When the reaction Ca-O + HF → Ca-F + H-O of one molecule with one Ca-O bond in CaMgSi2O6 in non-crystalline form (at one 2.29 Å bond picked for a low transition state, with the attacked Ca bonded to 7 O, and the leaving O to 1 Si, 1 Mg and 1 Ca at angles of 93° and 143° to the bond, before the molecule comes) is calculated with r2SCAN+rVV10 (remark: a learned potential made the glass), the atoms-in-molecules (AIM) charge on the Ca undergoing attack is 1.62 e and the partial charge (Bader) on the leaving O is -1.60 e.